Computed values

Calculations on InGaNSb (space group Pmc21) with r2SCAN yield a computed electronic band gap of 0.00 eV.
Calculations on a 2D slab of S5SeW3 (uniaxially strained by +0.75% along a shortest lattice vector) with r2SCAN (remark: doubtful) yield a conduction band minimum below the vacuum level of 3.84 eV.
Calculations on Sr2CuSbO6 (space group Fm-3m) (+1% uniaxial strain along [001]) with PBEsol yield an atomic volume of 12.3 Å³ per atom.
With rSCAN, we obtain for Nb2S8VW (space group P3m1, no. 156) a net magnetization of 0.08 Bohr magnetons per atom.
With revPBE, we obtain for N3NbTaZr (space group C2/c, no. 15) an electronic DOS in a window of about ±0.4 eV centered on the Fermi energy of 0.345 states/eV per atom.
With PBE, we obtain for Mn2PCl (space group R-3m) (at 4.5 GPa) a cell length a of 3.622 Å, a unit-cell edge length c of 17.55 Å, a mass density of 4.406 g/cm3, an average nearest-neighbor distance of 2.458 Å, a minimum first-shell distance around P of 2.342 Å and a maximum first-shell bond length around phosphorus of 2.343 Å.
Calculations on BiCuS3 (space group R-3c, no. 167) (pressurized to 6 GPa) with PBEsol+D3 (remark: doubtful) yield an electronic DOS in a window of about ±0.2 eV centered on the Fermi energy of 0.361 states/eV per atom.
With PET-OMat-S (machine-learned potential), we obtain for ZrHf4N5 (space group I4/mmm) a ΔHf of -1.81 eV/atom.
Calculations on Li2CdTa2O7 (space group I4/mmm) with MACE-MPA-0 (machine-learned potential) yield a bulk modulus B of 118 GPa.
Calculations on C4NbTa3 (space group Pmmm, no. 47) with LAK (remark: doubtful: it includes the strain energy of another functional's geometry) yield a ΔHf of -0.66 eV/atom.
With PBE+U, we obtain for Ge2O6Ti (space group C222, no. 21) a computed electronic band gap of 3.99 eV.
With PBE+D3(BJ), we obtain for Pt2S7SeSn2 (space group P3m1, no. 156) (-2.25% biaxial strain parallel to (0001), zero out-of-plane strain) a hole effective mass mh* harmonically averaged over directions of 1.238 m_0, a strain energy per atom of 14.40 meV atom⁻¹ and a mean in-plane stress (negative in compression) of -5.187 GPa.